First-principles data

- near-interfacial V_O in an amorphous Al2O3/InGa3Zn2O8 bilayer, both layers amorphous, 1.2 angstroms inside the Al2O3 (amorphous) from interface 1: DFT (r2SCAN) (remark: one site in one model; one charge is only metastable; a nearby site is lower; a lower state of another sort isn't counted; includes a wider rearrangement of the stack; a lower structure may be missing; the same calculation in HSE06 missed its lab check) Fermi level above the amorphous InGa3Zn2O8 VBM at which charge states +2 and +1 have equal formation energy 2.53 eV, Fermi level above the amorphous InGa3Zn2O8 VBM at which charge states +2 and 0 have equal formation energy 2.17 eV